Calculated properties

With PBE, we obtain for Sc$_{2}$AlN$_{3}$ in P$\bar{3}$m1 an energy of formation of -1.62 eV per atom.
Calculations on ordered Zr$_{0.25}$Hf$_{0.75}$O$_{2}$ in P2/m with r2SCAN (remark: doubtful: it includes the strain energy of another functional's geometry) yield an energy of formation of -3.85 eV per atom.
With rVV10, we obtain for Ag$_{2}$CuSn in I$\bar{4}$m2 an energy of formation of 0.08 eV per atom.
With LDA, we obtain for SnZnSeTe in Pm an energy of formation of -0.27 eV per atom.
Calculations on ordered Sc$_{0.875}$Al$_{0.125}$N in P2/m with PBE yield an energy of formation of -1.78 eV per atom.
With PW91, we obtain for ZrVC2 in P4/mmm an energy of formation of -0.52 eV per atom.
Calculations on ReSeTe in P-6m2 with LDA (remark: doubtful) yield an energy of formation of 0.05 eV per atom.
With PW91, we obtain for Sn$_{2}$ZnS$_{2}$Se in P3m1 an energy of formation of -0.44 eV per atom.
Calculations on Ca2Sc2CAs2 in P-6m2 with SevenNet-l3i5 (machine-learned potential) yield an energy of formation of -0.65 eV per atom.
Calculations on NbMoCu$_{6}$ in P$\bar{6}$m2 with PBEsol yield an energy of formation of 0.25 eV per atom.
With PBEsol, we obtain for SnCSi$_{2}$O$_{8}$ in Pm an energy of formation of -1.66 eV per atom.
With PBE, we obtain for YAl3O6 in R3 (remark: doubtful: it includes the strain energy of another functional's geometry) an energy of formation of -3.04 eV per atom.